DFT results

Crystal, Space group, Case, Method, Result
zircon-type ScVO4, I41/amd, -, DFT-r2SCAN, electronic contribution to the dielectric constant from r2SCAN 4.66
hexagonal Zr2InN, P6_3/mmc, (0001) face, DFT-r2SCAN, "molecular N2 adsorption energy (DFT, r2SCAN) -2.80 eV"
triclinic Na4WO5, P-1, -, "an optimally tuned hybrid (PBE-based, with a spin-orbit correction)", calculated energy difference ΔE_g between the smallest direct and fundamental band gaps using the optimally tuned (OT) hybrid 0.05 eV
monoclinic Bi2Ge2O7, C2/m, -, DFT-r2SCAN, atomic volume 15 Å³/atom